Simulation summary

* amorphous InGaZnO4 (cooled at 270 K/ps), O vacancy (charge +1; the missing O was bonded to 1 In and 2 Zn; nearest metals Zn at 1.7 Å, In at 1.9 Å, Zn at 2.3 Å, In at 3.3 Å and Zn at 3.3 Å): HSE (remark: not checked against measurements; a learned potential made the glass; it may ionize in a larger cell) energy relative to the average of the states with one more and one fewer electron (positive means this form is never stable) 0.35 eV